With HSE06, we obtain for Ti2TaNbRu2Al10 [I4/mmm] a formation energy of -0.4 eV/atom.
With PET-OMat-S (machine-learned potential), we obtain for Sr2MgPt2Sn3 [Cm] a formation energy of -0.8 eV/atom.
With PBEsol+D3(BJ), we obtain for ordered Cd0.2Hg0.8Se0.2S0.2Te0.6 [Pm] (remark: doubtful: it includes the strain energy of another functional's geometry) a formation energy of -0.1 eV/atom.
With LDA, we obtain for Co1 Ga1 Ge1 [F-43m] (remark: doubtful: it includes the strain energy of another functional's geometry) a formation energy of -0.2 eV/atom.